formula  case  functional  remark  ⁶⁷Zn quadrupole coupling constant (C_Q) [MHz]  quadrupolar asymmetry parameter ηQ
amorphous InGaZnO4 of low density (5.24 g/cm³)  Zn atom (with a share of the trapped electrons; neighbours O at 1.92 and 1.94 Å; nearest metal Ga at 2.55 Å; 1.4 Å from the defect) at an O vacancy (charge 0; the missing O was bonded to 1 Ga and 2 Zn; nearest metals Zn at 1.4 Å, Zn at 1.6 Å, Ga at 1.6 Å, Zn at 3.5 Å and Ga at 3.6 Å)  LAK on r²SCAN geometries  such values missed their lab check; a learned potential made the glass  44.6  0.20